1. KLiGeF6 (No. 149): HSE06 with spin-orbit coupling ΔE_g (smallest vertical gap minus band gap, HSE06 with SOC) 0.05 eV, spin–orbit lowering of the HSE06 gap E_g 0.01 eV
2. CaC4O4 (calcium squarate) (No. 140): HSE06 with spin-orbit coupling ΔE_g (smallest vertical gap minus band gap, HSE06 with SOC) 0.33 eV, spin–orbit lowering of the HSE06 gap E_g 0.00 eV
3. ordered GeTe0.5S0.5 (No. 11): HSE06 with spin-orbit coupling ΔE_g (smallest vertical gap minus band gap, HSE06 with SOC) 0.26 eV, spin–orbit lowering of the HSE06 gap E_g 0.02 eV
4. kesterite-type CZTSe: HSE06 with spin-orbit coupling ΔE_g (smallest vertical gap minus band gap, HSE06 with SOC) 0.00 eV, spin–orbit lowering of the HSE06 gap E_g 0.08 eV
5. α-cristobalite GeO2 (P41212): HSE06 with spin-orbit coupling ΔE_g (smallest vertical gap minus band gap, HSE06 with SOC) 0.00 eV, spin–orbit lowering of the HSE06 gap E_g 0.00 eV
6. Li2GeF6 (lithium hexafluorogermanate) (No. 150): HSE06 with spin-orbit coupling ΔE_g (smallest vertical gap minus band gap, HSE06 with SOC) 0.00 eV, spin–orbit lowering of the HSE06 gap E_g 0.00 eV
7. K2LiVO4 (No. 12): HSE06 with spin-orbit coupling ΔE_g (smallest vertical gap minus band gap, HSE06 with SOC) 0.05 eV, spin–orbit lowering of the HSE06 gap E_g 0.00 eV
8. KMgAs (No. 129): HSE06 with spin-orbit coupling ΔE_g (smallest vertical gap minus band gap, HSE06 with SOC) 0.04 eV, spin–orbit lowering of the HSE06 gap E_g 0.09 eV
9. MgCd2Te3 (No. 9): HSE06 with spin-orbit coupling ΔE_g (smallest vertical gap minus band gap, HSE06 with SOC) 0.00 eV, spin–orbit lowering of the HSE06 gap E_g 0.29 eV
10. skippenite (Bi2TeSe2): HSE06 with spin-orbit coupling ΔE_g (smallest vertical gap minus band gap, HSE06 with SOC) 0.00 eV, spin–orbit lowering of the HSE06 gap E_g 1.01 eV
11. K2LiInAs2 (No. 64): HSE06 with spin-orbit coupling ΔE_g (smallest vertical gap minus band gap, HSE06 with SOC) 0.02 eV, spin–orbit lowering of the HSE06 gap E_g 0.08 eV
12. CuPt-ordered Ga0.5Al0.5As (No. 160): HSE06 with spin-orbit coupling ΔE_g (smallest vertical gap minus band gap, HSE06 with SOC) 0.00 eV, spin–orbit lowering of the HSE06 gap E_g 0.11 eV
13. galena (lead sulphide) (No. 225): HSE06 with spin-orbit coupling ΔE_g (smallest vertical gap minus band gap, HSE06 with SOC) 0.00 eV, spin–orbit lowering of the HSE06 gap E_g 0.51 eV
14. monoclinic sodium antimony disulfide (No. 15): HSE06 with spin-orbit coupling ΔE_g (smallest vertical gap minus band gap, HSE06 with SOC) 0.00 eV, spin–orbit lowering of the HSE06 gap E_g 0.04 eV
15. KCO2N5 (No. 14): HSE06 with spin-orbit coupling ΔE_g (smallest vertical gap minus band gap, HSE06 with SOC) 0.04 eV, spin–orbit lowering of the HSE06 gap E_g 0.00 eV
16. K2LiBO3 (No. 5): HSE06 with spin-orbit coupling ΔE_g (smallest vertical gap minus band gap, HSE06 with SOC) 0.02 eV, spin–orbit lowering of the HSE06 gap E_g 0.00 eV